Calculated properties

ordered Ba0.5Sr0.5Mo0.5W0.5O4 (space group I-4m2) | LDA+U (remark: doubtful) | hole mass (harmonic mean over directions): 2.222 m_e
Ti2Ni2InBi (space group I-42d) | vdW-DF3-opt2 | hole mass (harmonic mean over directions): 0.917 m_e
As3H4PRa4 (space group R3m) | GGA-PBEsol | hole mass (harmonic mean over directions): 0.251 m_e | shear modulus (Hill average): 15.71 GPa | Young's modulus (Hill average): 40.17 GPa | elastic constant C11: 57.95 GPa | elastic constant C12: 21.34 GPa | elastic constant C13: 21.11 GPa
Cu2SrTe2 (space group I4/mmm) | r²SCAN | hole mass (harmonic mean over directions): 0.515 m_e
ordered Mg0.25Hg0.25Zn0.5S (space group R3m) | TASK | hole mass (harmonic mean over directions): 0.581 m_e
ordered Sr0.25Ca0.75S (space group Cmmm) | WC | hole mass (harmonic mean over directions): 0.489 m_e
Al2BGa4P7 (space group R3m) | LDA | hole mass (harmonic mean over directions): 0.254 m_e
AlIrOsZr (space group F-43m) | MGGAC | hole mass (harmonic mean over directions): 0.195 m_e
Br2Cl4Fr2LiSc (space group I4/mmm) | AM05 | hole mass (harmonic mean over directions): 1.340 m_e
Cu2GeS3 (space group Cmc21) | LDA (remark: doubtful) | hole mass (harmonic mean over directions): 0.242 m_e
ordered WSe1.25S0.25Te0.5 (space group P1) | HSE06+D3(BJ) | hole mass (harmonic mean over directions): 0.751 m_e | shear modulus (Hill average): 52.32 GPa | Young's modulus (Hill average): 125.6 GPa | highest zone-centre vibration of the computed cell: 394.4 cm⁻¹ | energy of mixing from W2S3Te and W2Se3Te in the Cm structure: 3.467 meV/atom | Poisson's ratio (Hill average): 0.200
Lu2Hf2O5Se2 (space group I4/mmm) | vdW-DF-C09 | hole mass (harmonic mean over directions): 0.483 m_e
BeCl4Cu2 (space group I-42m) | GGA-PBEsol | hole mass (harmonic mean over directions): 1.837 m_e | shear modulus (Hill average): 13.67 GPa | Young's modulus (Hill average): 36.07 GPa | elastic constant C11: 43.16 GPa | elastic constant C12: 21.63 GPa
ordered Mg0.5Hg0.5Te (space group Pmn21) | r²SCAN | hole mass (harmonic mean over directions): 0.214 m_e
ordered BeHg0.5Zn0.5Te2 (space group P3m1) | GGA-PBEsol | hole mass (harmonic mean over directions): 0.244 m_e | shear modulus (Hill average): 24.38 GPa | Young's modulus (Hill average): 63.06 GPa | elastic constant C11: 80.83 GPa | elastic constant C12: 32.77 GPa
Li8Po3Te (space group Pm-3m) | r²SCAN | hole mass (harmonic mean over directions): 0.415 m_e | highest zone-centre vibration of the computed cell: 383.0 cm⁻¹ | energy of mixing from Li2Po and Li2Te in the Fm-3m structure: 1.559 meV/atom
ordered SrS0.8Se0.2 (space group C2/m) | r²SCAN | hole mass (harmonic mean over directions): 0.556 m_e
Al3Bi3Cd2Te3Zn (space group Cm) | r²SCAN | hole mass (harmonic mean over directions): 0.078 m_e | highest zone-centre vibration of the computed cell: 297.1 cm⁻¹ | energy of mixing from CdAlBiTe and ZnAlBiTe in the R3m structure: -0.992 meV/atom
Mg4O3S5 (space group R3) | LMBJ (remark: doubtful) | hole mass (harmonic mean over directions): 2.337 m_e
As2BeCsK2Rb (space group R3m) | GGA-PBEsol | hole mass (harmonic mean over directions): 1.417 m_e | shear modulus (Hill average): 5.51 GPa | Young's modulus (Hill average): 14.80 GPa | highest zone-centre vibration of the computed cell: 775.4 cm⁻¹ | energy of mixing from Cs2K2BeAs2 and Rb2K2BeAs2 in the R-3m structure: 3.178 meV/atom | Poisson's ratio (Hill average): 0.343
Pb2SnMgSe4 (space group Pm) | vdW-DF (remark: doubtful) | hole mass (harmonic mean over directions): 0.488 m_e
SrGe4Se5 (space group Immm) | OFR2 | hole mass (harmonic mean over directions): 0.127 m_e
InLiNbTe4Tl (space group I222) | TASK | hole mass (harmonic mean over directions): 0.686 m_e
BrOP (space group P4/nmm) | r²SCAN | hole mass (harmonic mean over directions): 0.550 m_e